Relaxed structures from a DFT study of Na on Cd's site at the Cd core of the Frank partial of interstitial type in CdTe (F-43m)

They can include metastable forms and reference structures, such as a clean host or a free molecule. Learned potentials proposed many of the starting structures, and made any amorphous part.

The defect in the dipole's cell (Cd311NaTe312, charge +1), relaxed in r2SCAN:
624
Lattice="24.1519 -24.6526 0.0031 23.9229 24.6526 -0.1369 0 0 18.5481" pbc="T T T"
Cd 36.135 -7.944 -0.053
Te 36.08 -5.047 -0.058
Te 25.303 3.313 -0.057
Te 33.559 3.355 -0.077
Cd 28.02 4.236 -0.068
Cd 35.86 5.139 -0.1
Te 19.857 7.138 -0.062
Te 28.04 7.09 -0.086
Cd 22.581 8.01 -0.075
Te 35.944 7.967 -0.122
Cd 30.712 8.114 -0.107
Cd 38.486 9.301 -0.129
Te 22.67 10.861 -0.091
Te 30.762 10.981 -0.115
Te 14.629 11.65 -0.058
Cd 25.362 11.792 -0.102
Cd 17.406 12.198 -0.076
Cd 28.076 15.625 -0.124
Te 27.925 -15.612 -0.03
Cd 30.614 -14.755 -0.025
Te 14.683 -12.522 0.014
Te 30.629 -11.936 -0.032
Te 22.632 -11.836 -0.028
Cd 17.254 -11.259 -0.009
Cd 33.396 -11.333 -0.034
Cd 25.301 -10.853 -0.034
Te 9.51 -9.507 0.001
Te 33.359 -8.474 -0.042
Te 17.36 -8.415 -0.007
Cd 12.053 -8.176 0.023
Te 25.344 -8.011 -0.036
Cd 19.936 -7.166 -0.026
Cd 28.046 -7.108 -0.041
Cd 6.765 -5.112 0.016
Te 19.966 -4.305 -0.025
Te 28.115 -4.255 -0.042
Cd 30.856 -3.439 -0.049
Cd 22.64 -3.307 -0.036
Te 6.713 -2.292 0
Te 30.844 -0.543 -0.026
Te 22.621 -0.45 -0.042
Cd 36.893 -0.361 -0.014
Cd 17.048 0.309 -0.032
Cd 25.342 0.46 -0.044
Te 17.009 3.325 0.018
Cd 19.736 4.254 -0.037
Te 11.851 8.563 0.021
Cd 14.69 8.778 -0.034
Te 12.224 -5.349 0.051
Cd 11.818 5.805 0.296
Cd 37.836 1.924 1.445
Te 8.073 1.551 2.007
Cd 13.662 -1.04 2.091
Cd 45.535 2.398 2.122
Te 40.241 -5.807 2.212
Cd 43.004 -5.185 2.188
Te 16.005 -4.687 2.237
Te 43.144 -2.374 2.159
Cd 40.516 -1.471 2.191
Cd 8.058 -1.248 2.228
Te 40.462 1.335 2.197
Cd 5.37 2.389 2.175
Te 12.854 4.115 2.235
Cd 32.12 4.302 2.226
Te 37.358 4.532 2.236
Cd 39.949 5.756 2.156
Te 23.954 7.077 2.245
Te 32.093 7.194 2.219
Cd 26.656 8.019 2.23
Cd 34.538 8.703 2.211
Te 26.725 10.867 2.216
Te 18.635 11.08 2.242
Te 34.681 11.539 2.203
Cd 21.367 11.858 2.231
Cd 29.391 11.892 2.204
Te 21.408 14.695 2.209
Te 29.455 14.743 2.192
Cd 24.1 15.595 2.201
Cd 32.046 15.945 2.187
Cd 16.085 16.024 2.229
Te 24.107 18.428 2.179
Cd 26.761 19.408 2.182
Cd 24.131 23.216 2.157
Te 24.23 -23.265 2.261
Te 29.195 -19.451 2.27
Te 21.388 -19.446 2.285
Cd 24.016 -18.422 2.286
Te 16.005 -16.085 2.311
Te 31.917 -15.751 2.28
Te 23.961 -15.598 2.289
Cd 18.606 -14.912 2.302
Cd 26.619 -14.629 2.284
Te 34.681 -12.348 2.306
Te 18.654 -12.08 2.304
Cd 13.287 -11.754 2.341
Te 26.636 -11.799 2.286
Cd 21.265 -10.931 2.29
Cd 29.337 -10.92 2.285
Te 37.426 -9.049 2.26
Te 21.312 -8.084 2.289
Te 29.377 -8.081 2.28
Cd 15.943 -7.543 2.28
Cd 32.128 -7.341 2.277
Cd 23.981 -7.083 2.283
Te 8.225 -5.876 2.307
Te 32.184 -4.461 2.273
Te 24.032 -4.232 2.277
Cd 34.978 -3.824 2.292
Cd 18.559 -3.4 2.295
Cd 26.736 -3.315 2.274
Te 2.844 -2.409 2.318
Te 35.048 -0.829 2.269
Te 18.503 -0.513 2.292
Te 26.754 -0.459 2.275
Cd 21.204 0.471 2.271
Cd 29.469 0.455 2.295
Te 21.158 3.333 2.279
Te 29.434 3.312 2.256
Cd 23.894 4.226 2.265
Cd 15.642 4.592 2.261
Cd 7.689 6.093 2.277
Te 15.831 7.513 2.273
Cd 18.584 8.221 2.257
Cd 13.337 12.735 2.262
Te 13.426 -8.918 2.364
Cd 10.799 -4.612 2.365
Cd 10.53 9.479 2.371
Te 10.87 -1.773 2.462
Cd 36.945 0.041 4.434
Cd 11.772 5.475 4.444
Cd 25.517 -22.248 4.545
Cd 38.915 -4.845 4.533
Te 38.979 -2.04 4.459
Cd 44.414 -1.428 4.48
Te 4.012 1.434 4.482
Te 44.345 1.383 4.453
Cd 41.73 2.345 4.507
Cd 8.966 2.357 4.537
Te 41.394 5.111 4.481
Te 35.965 7.901 4.505
Cd 30.703 8.116 4.538
Cd 38.494 9.267 4.497
Te 22.676 10.861 4.548
Te 30.757 10.984 4.526
Cd 25.369 11.795 4.536
Cd 33.287 12.33 4.526
Te 25.426 14.639 4.518
Te 17.367 14.991 4.547
Cd 28.09 15.636 4.512
Cd 20.117 15.682 4.531
Te 20.137 18.503 4.509
Te 28.109 18.476 4.492
Cd 22.819 19.402 4.502
Te 22.882 22.233 4.482
Te 25.292 -19.423 4.599
Cd 20.101 -18.512 4.614
Cd 27.931 -18.449 4.591
Te 20.011 -15.706 4.622
Te 27.914 -15.628 4.596
Cd 30.6 -14.771 4.581
Cd 22.644 -14.65 4.611
Te 14.699 -12.548 4.64
Te 30.618 -11.952 4.599
Te 22.634 -11.82 4.613
Cd 33.379 -11.322 4.622
Cd 17.251 -11.24 4.611
Cd 25.304 -10.847 4.606
Te 33.348 -8.479 4.599
Te 17.341 -8.394 4.597
Te 25.341 -8.007 4.603
Cd 36.134 -7.981 4.587
Cd 19.932 -7.181 4.607
Cd 28.044 -7.106 4.599
Cd 6.801 -5.086 4.606
Te 36.088 -5.1 4.602
Te 19.974 -4.319 4.594
Te 28.108 -4.253 4.595
Cd 14.689 -3.94 4.63
Cd 30.851 -3.446 4.591
Cd 22.645 -3.31 4.592
Te 6.835 -2.255 4.572
Cd 4.151 -1.386 4.611
Te 22.624 -0.453 4.583
Te 30.9 -0.544 4.586
Cd 17.1 0.408 4.618
Cd 25.339 0.459 4.589
Te 25.308 3.312 4.582
Te 16.963 3.365 4.58
Te 33.536 3.361 4.57
Cd 28.022 4.242 4.575
Cd 19.718 4.255 4.589
Cd 35.871 5.047 4.611
Te 8.965 5.163 4.601
Te 19.856 7.138 4.579
Te 28.034 7.094 4.552
Cd 22.582 8.009 4.566
Te 11.831 8.32 4.625
Cd 14.638 8.742 4.577
Te 14.589 11.609 4.587
Cd 17.371 12.155 4.56
Te 9.501 -9.486 4.658
Cd 12.028 -8.122 4.683
Te 14.583 -1.082 4.678
Cd 33.581 0.458 4.67
Te 12.136 -5.289 4.755
Te 11.709 1.756 4.937
Cd 11.551 -1.104 5.087
Cd 37.742 1.925 6.191
Cd 40.505 -1.407 6.739
Te 40.242 -5.816 6.838
Cd 42.999 -5.174 6.829
Te 43.12 -2.364 6.786
Te 7.673 1.39 6.804
Te 40.485 1.396 6.803
Cd 45.587 2.38 6.771
Cd 40.01 5.804 6.825
Cd 34.556 8.67 6.827
Te 34.689 11.511 6.834
Cd 29.387 11.89 6.846
Te 29.447 14.741 6.835
Cd 24.102 15.594 6.836
Cd 32.027 15.962 6.839
Te 24.124 18.429 6.817
Cd 26.781 19.412 6.809
Cd 24.157 23.234 6.789
Te 24.302 -23.245 6.896
Te 21.39 -19.462 6.935
Te 29.198 -19.405 6.924
Cd 24.014 -18.435 6.919
Te 31.899 -15.71 6.914
Te 23.962 -15.61 6.928
Cd 18.614 -14.879 6.937
Cd 26.624 -14.654 6.923
Te 34.683 -12.393 6.921
Te 18.646 -12.051 6.937
Te 26.62 -11.824 6.925
Cd 29.319 -10.964 6.922
Cd 21.265 -10.922 6.933
Te 37.415 -9.05 6.917
Te 21.307 -8.076 6.93
Te 29.337 -8.127 6.92
Cd 15.973 -7.61 6.945
Cd 32.083 -7.407 6.923
Cd 23.978 -7.078 6.922
Te 16.091 -4.759 6.93
Te 32.088 -4.543 6.92
Te 24.022 -4.228 6.917
Cd 34.876 -3.976 6.945
Cd 18.605 -3.387 6.913
Cd 26.729 -3.316 6.915
Te 2.873 -2.401 6.917
Te 18.544 -0.508 6.914
Te 26.751 -0.461 6.905
Cd 29.477 0.435 6.9
Cd 21.232 0.475 6.903
Cd 5.068 2.438 6.884
Te 21.15 3.337 6.907
Te 29.43 3.299 6.889
Cd 23.885 4.226 6.896
Cd 32.113 4.297 6.908
Te 37.422 4.601 6.923
Cd 7.706 6.15 6.908
Te 23.957 7.077 6.883
Te 32.093 7.188 6.855
Te 15.806 7.497 6.91
Cd 26.658 8.017 6.874
Cd 18.578 8.216 6.897
Cd 10.532 9.415 6.916
Te 26.722 10.865 6.856
Te 18.627 11.074 6.883
Cd 21.363 11.853 6.865
Cd 13.329 12.737 6.911
Te 21.41 14.691 6.85
Cd 16.075 16.015 6.863
Te 16.014 -16.043 6.961
Cd 13.293 -11.78 6.955
Te 13.44 -8.947 6.975
Te 8.164 -5.861 6.96
Cd 8.078 -1.422 6.958
Te 34.71 -1.027 6.953
Cd 15.902 4.544 6.971
Cd 10.693 -4.533 7.09
Te 12.974 4.725 7.099
Te 10.752 -1.763 7.604
Te 12.013 2.141 7.643
Cd 36.996 -0.168 8.397
Te 14.535 -0.92 8.819
Cd 9.214 2.521 8.806
Cd 38.886 -4.848 9.13
Te 39.031 -2.049 9.055
Cd 44.396 -1.43 9.109
Te 44.354 1.382 9.102
Cd 41.729 2.292 9.148
Cd 38.483 9.291 9.14
Te 20.143 18.526 9.147
Te 28.076 18.462 9.142
Cd 22.828 19.415 9.132
Te 22.879 22.245 9.104
Te 25.283 -19.408 9.248
Cd 27.923 -18.437 9.246
Te 27.922 -15.618 9.248
Cd 22.639 -14.661 9.248
Te 30.624 -11.947 9.245
Te 22.631 -11.831 9.249
Cd 33.393 -11.348 9.244
Cd 25.3 -10.855 9.245
Te 33.352 -8.494 9.238
Te 25.333 -8.015 9.241
Cd 36.128 -7.953 9.246
Cd 28.035 -7.117 9.241
Te 28.091 -4.267 9.235
Cd 14.665 -3.765 9.159
Cd 30.828 -3.44 9.246
Cd 22.639 -3.31 9.24
Te 30.809 -0.551 9.247
Te 22.622 -0.452 9.231
Cd 17.05 0.307 9.242
Cd 25.344 0.455 9.23
Te 3.934 1.423 9.239
Te 25.299 3.308 9.215
Te 33.546 3.297 9.187
Cd 28.015 4.227 9.208
Cd 19.736 4.252 9.237
Te 41.404 5.076 9.152
Te 9.048 5.261 9.217
Te 19.856 7.136 9.214
Te 28.04 7.084 9.189
Te 35.954 7.919 9.161
Cd 22.58 8.008 9.2
Cd 30.71 8.113 9.176
Cd 14.688 8.777 9.243
Te 22.669 10.859 9.186
Te 30.76 10.981 9.164
Te 14.627 11.649 9.225
Cd 25.361 11.791 9.174
Cd 17.405 12.196 9.205
Cd 33.301 12.307 9.159
Te 25.414 14.633 9.16
Te 17.377 15.028 9.19
Cd 28.075 15.625 9.153
Cd 20.128 15.706 9.167
Cd 25.455 -22.231 9.263
Cd 20.1 -18.519 9.262
Te 20.004 -15.712 9.255
Cd 30.612 -14.765 9.252
Te 14.68 -12.528 9.29
Cd 17.25 -11.261 9.268
Te 9.51 -9.506 9.284
Te 17.358 -8.417 9.268
Cd 12.055 -8.177 9.303
Cd 19.935 -7.167 9.251
Te 12.224 -5.35 9.328
Cd 6.765 -5.111 9.293
Te 36.065 -5.069 9.288
Te 19.965 -4.307 9.25
Te 6.715 -2.291 9.279
Cd 4.056 -1.397 9.27
Cd 33.525 0.291 9.34
Te 17.009 3.324 9.292
Cd 35.813 5.086 9.256
Te 11.849 8.56 9.297
Cd 37.84 2.076 9.635
Cd 11.816 5.802 9.569
Te 8.082 1.552 11.285
Te 43.069 -2.342 11.411
Cd 13.665 -1.042 11.365
Te 40.239 1.385 11.357
Cd 39.871 5.724 11.428
Cd 24.121 23.218 11.44
Cd 32.138 -7.315 11.546
Te 40.216 -5.772 11.472
Cd 42.976 -5.155 11.457
Te 16.006 -4.692 11.512
Te 32.195 -4.441 11.546
Cd 40.431 -1.426 11.457
Cd 8.062 -1.246 11.506
Te 35.079 -0.717 11.531
Cd 21.205 0.468 11.545
Cd 5.381 2.392 11.457
Cd 45.512 2.384 11.46
Te 29.424 3.297 11.527
Te 12.855 4.116 11.511
Cd 23.894 4.221 11.54
Cd 32.115 4.278 11.476
Te 37.401 4.278 11.463
Cd 15.643 4.592 11.535
Te 5.048 5.205 11.546
Te 23.953 7.073 11.519
Te 32.096 7.177 11.491
Te 15.832 7.512 11.548
Cd 26.655 8.014 11.504
Cd 18.585 8.221 11.533
Cd 34.556 8.666 11.495
Te 26.723 10.863 11.49
Te 18.636 11.081 11.522
Te 34.69 11.507 11.484
Cd 21.368 11.861 11.506
Cd 29.386 11.891 11.48
Cd 13.337 12.746 11.544
Te 21.408 14.698 11.487
Te 29.454 14.742 11.468
Cd 24.098 15.6 11.478
Cd 32.041 15.951 11.464
Cd 16.075 16.059 11.506
Te 24.104 18.433 11.461
Cd 26.759 19.41 11.46
Te 24.214 -23.263 11.566
Te 21.394 -19.454 11.585
Cd 24.019 -18.421 11.574
Te 15.989 -16.11 11.58
Te 31.92 -15.748 11.56
Te 23.962 -15.597 11.57
Cd 18.59 -14.927 11.574
Cd 26.621 -14.626 11.561
Te 34.683 -12.344 11.587
Te 18.646 -12.092 11.579
Cd 13.289 -11.767 11.62
Te 26.64 -11.797 11.563
Cd 21.257 -10.938 11.568
Cd 29.341 -10.913 11.559
Te 37.422 -9.038 11.557
Te 13.428 -8.93 11.641
Te 21.307 -8.09 11.567
Te 29.386 -8.075 11.555
Cd 15.943 -7.55 11.557
Cd 23.976 -7.088 11.563
Te 8.225 -5.872 11.584
Cd 10.801 -4.611 11.641
Te 24.024 -4.238 11.555
Cd 34.967 -3.654 11.587
Cd 18.559 -3.403 11.571
Cd 26.728 -3.323 11.556
Te 2.835 -2.406 11.599
Te 18.503 -0.516 11.566
Te 26.74 -0.467 11.557
Cd 29.459 0.433 11.575
Te 21.157 3.33 11.554
Cd 7.694 6.097 11.553
Cd 10.534 9.484 11.648
Te 10.873 -1.773 11.739
Na 37.545 0.767 12.969
Cd 41.557 2.35 13.649
Te 38.867 -1.938 13.72
Cd 44.355 -1.427 13.734
Te 44.195 1.388 13.736
Cd 35.803 4.948 13.744
Cd 11.777 5.481 13.719
Cd 25.526 -22.241 13.83
Cd 38.913 -4.727 13.777
Te 6.832 -2.252 13.847
Cd 33.611 0.32 13.763
Te 4.017 1.437 13.76
Cd 8.98 2.36 13.812
Te 33.493 3.291 13.82
Cd 28.024 4.235 13.845
Te 41.344 5.119 13.759
Te 28.034 7.089 13.825
Te 35.993 7.8 13.771
Cd 22.583 8.007 13.839
Cd 30.703 8.108 13.803
Cd 38.503 9.24 13.774
Te 22.677 10.86 13.821
Te 30.756 10.978 13.797
Cd 25.369 11.795 13.809
Cd 17.373 12.172 13.834
Cd 33.285 12.326 13.791
Te 25.426 14.639 13.792
Te 17.364 15.009 13.816
Cd 28.088 15.637 13.786
Cd 20.112 15.7 13.801
Te 20.119 18.521 13.773
Te 28.109 18.477 13.767
Cd 22.801 19.416 13.774
Te 22.835 22.248 13.752
Te 25.305 -19.417 13.881
Cd 20.066 -18.523 13.89
Cd 27.942 -18.437 13.869
Te 19.994 -15.715 13.897
Te 27.922 -15.616 13.873
Cd 30.607 -14.753 13.857
Cd 22.628 -14.656 13.887
Te 14.698 -12.573 13.918
Te 30.63 -11.933 13.875
Te 22.631 -11.825 13.888
Cd 17.247 -11.252 13.889
Cd 33.389 -11.291 13.899
Cd 25.303 -10.849 13.882
Te 9.501 -9.492 13.929
Te 17.339 -8.405 13.874
Te 33.358 -8.445 13.874
Te 25.347 -8.009 13.88
Cd 36.134 -7.902 13.864
Cd 19.928 -7.187 13.885
Cd 28.051 -7.107 13.875
Cd 6.8 -5.083 13.881
Te 36.08 -5.017 13.869
Te 19.971 -4.325 13.871
Te 28.113 -4.254 13.872
Cd 14.69 -3.944 13.903
Cd 30.853 -3.433 13.86
Cd 22.641 -3.313 13.871
Cd 4.15 -1.383 13.886
Te 22.619 -0.456 13.861
Te 30.888 -0.542 13.884
Cd 17.102 0.408 13.892
Cd 25.333 0.458 13.868
Te 25.307 3.31 13.858
Te 16.964 3.364 13.854
Cd 19.719 4.253 13.863
Te 8.971 5.166 13.876
Te 19.857 7.137 13.853
Te 11.835 8.326 13.901
Cd 14.642 8.746 13.851
Te 14.594 11.614 13.863
Cd 12.027 -8.127 13.955
Te 12.138 -5.294 14.028
Te 14.587 -1.086 13.952
Te 11.722 1.759 14.215
Cd 11.557 -1.1 14.363
Cd 40.459 -1.462 15.943
Te 40.315 1.351 16.004
Cd 45.536 2.374 16.008
Cd 24.14 23.239 16.047
Te 40.216 -5.779 16.089
Cd 42.977 -5.168 16.098
Te 43.094 -2.356 16.067
Te 7.684 1.391 16.075
Te 37.333 4.464 16.113
Cd 39.915 5.728 16.11
Te 32.095 7.183 16.12
Cd 26.659 8.017 16.145
Cd 34.565 8.647 16.062
Te 26.722 10.865 16.129
Te 34.693 11.492 16.088
Cd 21.365 11.857 16.136
Cd 29.386 11.888 16.116
Te 21.409 14.696 16.115
Te 29.447 14.739 16.107
Cd 24.101 15.599 16.107
Cd 32.026 15.963 16.107
Cd 16.074 16.051 16.126
Te 24.118 18.434 16.081
Cd 26.775 19.416 16.08
Te 24.26 -23.24 16.152
Te 21.383 -19.464 16.198
Te 29.209 -19.398 16.198
Cd 24.007 -18.428 16.19
Te 15.989 -16.105 16.246
Te 31.906 -15.701 16.188
Te 23.964 -15.603 16.199
Cd 18.584 -14.909 16.213
Cd 26.627 -14.637 16.196
Te 34.688 -12.379 16.194
Te 18.639 -12.075 16.212
Cd 13.291 -11.788 16.226
Te 26.641 -11.804 16.198
Cd 21.256 -10.933 16.208
Cd 29.341 -10.921 16.195
Te 13.44 -8.954 16.246
Te 37.418 -9.032 16.172
Te 21.307 -8.085 16.205
Te 29.388 -8.08 16.193
Cd 15.971 -7.613 16.218
Cd 32.137 -7.312 16.195
Cd 23.978 -7.081 16.195
Te 8.165 -5.862 16.232
Te 16.09 -4.762 16.204
Te 32.194 -4.437 16.184
Te 24.025 -4.23 16.193
Cd 34.975 -3.706 16.183
Cd 18.603 -3.387 16.188
Cd 26.734 -3.316 16.189
Te 2.857 -2.397 16.183
Cd 8.08 -1.423 16.231
Te 35.06 -0.731 16.23
Te 18.543 -0.508 16.189
Te 26.75 -0.46 16.185
Cd 29.472 0.441 16.188
Cd 21.229 0.476 16.179
Cd 5.084 2.445 16.154
Te 21.151 3.337 16.182
Te 29.433 3.302 16.166
Cd 23.887 4.227 16.171
Cd 32.122 4.292 16.158
Cd 15.904 4.545 16.244
Cd 7.716 6.159 16.182
Te 23.957 7.077 16.157
Te 15.809 7.499 16.183
Cd 18.58 8.22 16.169
Cd 10.537 9.428 16.189
Te 18.629 11.078 16.152
Cd 13.333 12.753 16.179
Cd 10.694 -4.533 16.361
Te 12.977 4.73 16.374
Te 10.754 -1.764 16.877
Te 12.02 2.146 16.921
Cd 37.794 1.914 17.131
Te 14.534 -0.919 18.093
Cd 9.219 2.522 18.082
Te 44.317 1.38 18.347
Cd 41.653 2.205 18.338
Cd 38.904 -4.88 18.438
Cd 14.663 -3.763 18.432
Te 39.11 -2.076 18.374
Cd 44.404 -1.428 18.376
Cd 33.504 0.413 18.373
Te 41.374 5.008 18.399
Cd 33.303 12.305 18.41
Te 25.414 14.634 18.429
Te 17.377 15.031 18.446
Cd 20.13 15.701 18.435
Te 20.141 18.521 18.405
Te 28.075 18.462 18.41
Cd 22.826 19.412 18.4
Te 22.882 22.243 18.371
Cd 25.455 -22.23 18.502
Te 25.286 -19.407 18.511
Cd 20.059 -18.542 18.514
Cd 27.924 -18.431 18.515
Te 19.992 -15.731 18.524
Cd 22.626 -14.67 18.517
Cd 4.053 -1.397 18.533
Te 3.933 1.423 18.496
Te 9.051 5.262 18.492
